Computed values

Q: What does r2SCAN+rVV10 give for the HCl adsorption complex on clean W(110) (not dissociated, surface concentration 0.88E14 cm-2) (remark: at best metastable, as a reacted form is lower in r2SCAN+rVV10)?
A: The shortest bond length between an Cl atom of the adsorbate and an W atom of the surface is 2.67 angstrom and the largest change in Cl-H bond length on adsorption is 0.016 angstrom.